Calculated properties

Formula  Space group  Method  Result
monoclinic Se2S  No. 5  r2SCAN+rVV10  per-axis rms displacement of Se atoms from equilibrium at 298 K 0.147 angstrom; per-axis rms displacement of S atoms from equilibrium at 298 K 0.151 angstrom
Ba2LaAlS5  Cmc21  r2SCAN+rVV10  per-axis rms displacement of Ba atoms from equilibrium at 298 K 0.104 angstrom; per-axis rms displacement of La atoms from equilibrium at 298 K 0.096 angstrom; per-axis rms displacement of Al atoms from equilibrium at 298 K 0.100 angstrom; per-axis rms displacement of S atoms from equilibrium at 298 K 0.104 angstrom
AgAlSnSe4  I-4  r2SCAN+rVV10  per-axis rms displacement of Ag atoms from equilibrium at 298 K 0.163 angstrom; per-axis rms displacement of Al atoms from equilibrium at 298 K 0.120 angstrom; per-axis rms displacement of Sn atoms from equilibrium at 298 K 0.110 angstrom; per-axis rms displacement of Se atoms from equilibrium at 298 K 0.122 angstrom
NdP3O9  C2221  r2SCAN meta-GGA  per-axis rms displacement of Nd atoms from equilibrium at 298 K 0.074 angstrom; per-axis rms displacement of P atoms from equilibrium at 298 K 0.085 angstrom; per-axis rms displacement of O atoms from equilibrium at 298 K 0.124 angstrom
Cu2ZnSiTe2Se2  Fmm2  r2SCAN meta-GGA  per-axis rms displacement of Cu atoms from equilibrium at 298 K 0.126 angstrom; per-axis rms displacement of Zn atoms from equilibrium at 298 K 0.121 angstrom; per-axis rms displacement of Si atoms from equilibrium at 298 K 0.092 angstrom; per-axis rms displacement of Te atoms from equilibrium at 298 K 0.097 angstrom; per-axis rms displacement of Se atoms from equilibrium at 298 K 0.097 angstrom
chalcopyrite LiInSe2  -  r2SCAN+rVV10  per-axis rms displacement of Li atoms from equilibrium at 298 K 0.157 angstrom; per-axis rms displacement of In atoms from equilibrium at 298 K 0.126 angstrom; per-axis rms displacement of Se atoms from equilibrium at 298 K 0.126 angstrom
tetragonal MgInGaSe4  No. 82  r2SCAN+rVV10  per-axis rms displacement of Mg atoms from equilibrium at 298 K 0.125 angstrom; per-axis rms displacement of In atoms from equilibrium at 298 K 0.116 angstrom; per-axis rms displacement of Ga atoms from equilibrium at 298 K 0.117 angstrom; per-axis rms displacement of Se atoms from equilibrium at 298 K 0.116 angstrom
Mn(OH)Cl  Pnma  r2SCAN+U+rVV10  per-axis rms displacement of Mn atoms from equilibrium at 298 K 0.127 angstrom; per-axis rms displacement of O atoms from equilibrium at 298 K 0.118 angstrom; per-axis rms displacement of H atoms from equilibrium at 298 K 0.200 angstrom; per-axis rms displacement of Cl atoms from equilibrium at 298 K 0.122 angstrom
monoclinic Cu2CdGeSe2S2  No. 5  r2SCAN meta-GGA  per-axis rms displacement of Cu atoms from equilibrium at 298 K 0.133 angstrom; per-axis rms displacement of Cd atoms from equilibrium at 298 K 0.125 angstrom; per-axis rms displacement of Ge atoms from equilibrium at 298 K 0.091 angstrom; per-axis rms displacement of Se atoms from equilibrium at 298 K 0.101 angstrom; per-axis rms displacement of S atoms from equilibrium at 298 K 0.100 angstrom
monoclinic Zn2Sn2As3N  No. 5  r2SCAN meta-GGA  per-axis rms displacement of Zn atoms from equilibrium at 298 K 0.103 angstrom; per-axis rms displacement of Sn atoms from equilibrium at 298 K 0.088 angstrom; per-axis rms displacement of As atoms from equilibrium at 298 K 0.089 angstrom; per-axis rms displacement of N atoms from equilibrium at 298 K 0.086 angstrom
tetragonal CoCrS2  No. 115  r2SCAN+rVV10  per-axis rms displacement of Co atoms from equilibrium at 298 K 0.095 angstrom; per-axis rms displacement of Cr atoms from equilibrium at 298 K 0.094 angstrom; per-axis rms displacement of S atoms from equilibrium at 298 K 0.098 angstrom
orthorhombic In2Ga3As3S3  No. 25  r2SCAN+rVV10  per-axis rms displacement of In atoms from equilibrium at 298 K 0.114 angstrom; per-axis rms displacement of Ga atoms from equilibrium at 298 K 0.102 angstrom; per-axis rms displacement of As atoms from equilibrium at 298 K 0.096 angstrom; per-axis rms displacement of S atoms from equilibrium at 298 K 0.131 angstrom
Ag2InGaTe2Se2  C2  r2SCAN+rVV10  per-axis rms displacement of Ag atoms from equilibrium at 298 K 0.196 angstrom; per-axis rms displacement of In atoms from equilibrium at 298 K 0.134 angstrom; per-axis rms displacement of Ga atoms from equilibrium at 298 K 0.126 angstrom; per-axis rms displacement of Te atoms from equilibrium at 298 K 0.135 angstrom; per-axis rms displacement of Se atoms from equilibrium at 298 K 0.138 angstrom
trigonal BaMnAsO6  No. 149  r2SCAN+U  per-axis rms displacement of Ba atoms from equilibrium at 298 K 0.096 angstrom; per-axis rms displacement of Mn atoms from equilibrium at 298 K 0.077 angstrom; per-axis rms displacement of As atoms from equilibrium at 298 K 0.078 angstrom; per-axis rms displacement of O atoms from equilibrium at 298 K 0.094 angstrom
CuZnW2O8  P1  r2SCAN meta-GGA  per-axis rms displacement of Cu atoms from equilibrium at 298 K 0.079 angstrom; per-axis rms displacement of Zn atoms from equilibrium at 298 K 0.085 angstrom; per-axis rms displacement of W atoms from equilibrium at 298 K 0.061 angstrom; per-axis rms displacement of O atoms from equilibrium at 298 K 0.080 angstrom
monoclinic GeAsP  No. 5  r2SCAN+rVV10  per-axis rms displacement of Ge atoms from equilibrium at 298 K 0.100 angstrom; per-axis rms displacement of As atoms from equilibrium at 298 K 0.104 angstrom; per-axis rms displacement of P atoms from equilibrium at 298 K 0.104 angstrom